Computed values

NiAl on InAs(001) / r2SCAN with HSE06 band edges (remark: this method failed a lab check: a barrier's change between two contacts on one III–V crystal; this method failed a lab check: a barrier's change between two nitrides or other such compounds on Si or Ge) / electron barrier -0.35 eV / hole barrier 0.60 eV
Im-3m W(110) on Fm-3m LaBi(100) / r2SCAN+rVV10 / work of separation 2.16 J/m² / shortest distance across 2.86 Å / contact potential 1.02 eV
dinickel silicide–silicon(111) interface, with Sn segregation / DFT-r2SCAN / interface energy 0.72 J/m²
tungsten disilicide (001)/Zr$_{5}$Te$_{4}$(110) / r2SCAN+rVV10 / work of separation 1.79 J/m² / shortest distance across 2.67 Å / contact potential 1.06 eV
C in place of Si at the interface of TiSi(111) on Si(001), 1.12×10¹⁴ per cm² / DFT-HSE06 (remark: another sort of site lies lower; an idealized interface; the same calculation in r2SCAN failed its lab check) / electron barrier 0.51 eV / hole barrier 0.64 eV
rhodium(001) on top of TiO2-terminated barium titanate (001) / r2SCAN+rVV10 / spacing 1.86 Å
hafnium monosilicide–c-BN(110) interface / r2SCAN with HSE06 band edges (remark: this method failed its lab check) / electron barrier 3.54 eV / hole barrier 2.24 eV
crystalline AlIr/hafnium oxide, with 2 interfacial O atoms per nm² / DFT-r2SCAN (remark: a learned potential made the glass; this method failed its lab check) / effective work function 4.201 eV